Simulation summary

When the Zr–Si complex (Zr_{Hf}–Si_{Hf}) in monoclinic hafnium oxide (charge -1, spin 1/2, about C1 symmetry, nucleus: O with 1 Si at 1.67 Å and 2 Hf at 2.10 to 2.18 Å, 1.67 Å from the atom with the most spin) is calculated with HSE06, the ¹⁷O Fermi contact term is -49.0 MHz, the ¹⁷O dipolar hyperfine coupling T (A∥ = a_iso + 2T) is -9.10 MHz, the eQV_zz/h at the ¹⁷O nucleus is -2.95 MHz, the asymmetry parameter of the electric-field-gradient (EFG) tensor is 0.60, the N↑ − N↓ in the atom's Voronoi cell is 0.054 electrons and the s-orbital spin population in the atom's PAW sphere is 0.006 electrons.